Simulation summary

detailed balance with unit sticking on rev-vdW-DF2 predicts that CpH/Mo(321) (remark: this method missed its lab check on binding energies) has a log10 of the desorption rate constant in s⁻¹ (200 °C) of -10.0, a log10 of the desorption rate constant in s⁻¹ (300 °C) of -5.2 and a log10 of the desorption rate constant in s⁻¹ (400 °C) of -1.8.
r2SCAN with half a core hole predicts that an O atom (neighbours Ga at 1.83 Å (which has 5 O), Ga at 1.83 Å (5 O), Ga at 1.95 Å (5 O)) in non-crystalline Ga2O3 (quenched, defect-free, sample ID 1, 1 eV broadening applied, energy calibrant: measured ZnO peak) (remark: such values missed their lab check; a learned potential made the glass) has an onset of the O K-edge absorption (where the cross-section reaches 0.25 Mb) of 533.27 eV, a centroid of the O K-edge absorption (over 528 to 548 eV) of 539.84 eV, a peak energy of the O K-edge absorption (1st of 4 peaks) of 535.5 eV, a peak energy of the O K-edge absorption (2nd of 4 peaks) of 537.1 eV, a peak energy of the O K-edge absorption (3rd of 4 peaks) of 540.3 eV and a peak energy of the O K-edge absorption (4th of 4 peaks) of 545.3 eV.
r2SCAN+rVV10 predicts that CF2/H(1 ML, fcc)/Ru(0001) (molecular adsorption, coverage 0.99 nm⁻²) (remark: at best metastable, as a reacted form is lower in r2SCAN+rVV10; a bond of the surface opens) has a deformation energy of the surface of 1.39 eV, a deformation energy of the adsorbate of 0.12 eV, an interaction energy of the deformed adsorbate and surface of -3.18 eV, a nonlocal dispersion term of the adsorption energy of -0.23 eV, a zero-point energy change on adsorption of 0.08 eV and a highest harmonic wavenumber of the adsorbate of 1045 cm-1.
HSE06 gives a Cd(Si) center in β-Si3N4 an emission width at 300 K (electron capture at charge -1) of 0.69 eV.
PBE0-D3(BJ) gives the gas-phase reaction [Mg(OMe)2]2 → 2 Mg(OMe)2 (remark: not checked against measurements) a dissociation enthalpy at 298 K of 277.5 kJ/mol and a reaction entropy at 298 K and 1 bar of 129 J/(mol K).
PBEsol on r2SCAN+rVV10 geometries predicts that a free-standing (100) slab of antipolar orthorhombic (Pbca) Hf0.5Zr0.5O2 with 6 cation layers (2 H2O adsorbed on each side of the slab per 27 Å² cell, Hf and Zr on alternating planes, indexed to a 10.0 × 5.2 × 5.1 Å bulk cell) (remark: not checked against measurements) has an energy relative to the bulk monoclinic (P21/c) phase and free H2O at 0 K of -1.1 meV per cation and an energy of the crystal that it was cut from relative to the bulk monoclinic (P21/c) phase of 40.9 meV per cation.
HSE06 gives Pt diffusing interstitially in alpha-quartz SiO2 (path: the lowest for long-range travel along one line, charge 0) (remark: a rival form or path lies close; not checked against measurements) a migration volume (positive if pressure raises the barrier) of -1.5 Å³, a slope of the migration barrier with tensile biaxial strain in the (001) plane of -7 meV/%, a slope of the migration barrier with tensile strain under uniaxial stress along [100] (minimum over orientations) of -19 meV/% and a slope of the migration barrier with tensile strain under uniaxial stress along [100] (maximum over orientations) of 13 meV/%.
rev-vdW-DF2 predicts that CHCHC_ads on rhodium (211) has a shortest bond from adsorbate C to surface Rh of 1.96 Å, a longest C-C bond length within the adsorbate of 1.44 Å and a C-H bond length within the adsorbate of 1.10 Å.
RPBE gives B20 RhSi a lattice constant a of 4.742 Å. In experiments on it, a = 4.685 Å (FeSi type).
HSE06-D3(BJ)//r2SCAN+rVV10 gives the reaction BH3(g) → BH2* + H* (dissociative adsorption; BH2 goes to the Ge atom and H to the Si atom) at the two atoms of one dimer (bare Si and bare Ge) on otherwise H-terminated Si(001)-(2×1) (A = 2.36 nm² per surface cell) (remark: r2SCAN+rVV10 missed its lab check on barriers; other bonds change too) a reverse barrier of 0.27 eV.
rev-vdW-DF2//r2SCAN+rVV10 gives the reaction Hf(TMEDA)* + 4 F* → Hf vacancy + HfF4(TMEDA)(g) (TMEDA = tetramethylethylenediamine) at a top Hf atom (originally bonded to already come out onto the surface, 6.3 Å from its site, and has 6 F) on fluorine-terminated m-HfO2(-111) with a F surface density of 18.3 nm⁻² (on a reconstructed surface, cell area 1.31 nm²) (remark: not checked against measurements; the surface has many rebuilt forms, and lower ones may exist; the surface is metastable, as it has a lower form) a desorption energy of the etch product of 2.80 eV.
HSE06 + Boltzmann transport with a constant relaxation time gives ScCo2Si2 in I4/mmm (r2SCAN structure) (remark: the same calculation in r2SCAN missed its lab check on Hall coefficients for a constant mean free path; a component's sign depends on the scattering that is assumed) an ordinary weak-field Hall coefficient at 295 K (negative if electron-like) (field along a) of 4.11 ×10⁻¹⁰ m³/C, an ordinary weak-field Hall coefficient at 295 K (negative if electron-like) (field along c) of 2.39 ×10⁻¹⁰ m³/C and an ordinary weak-field Hall coefficient at 295 K (negative if electron-like) (averaged over directions) of 3.54 ×10⁻¹⁰ m³/C.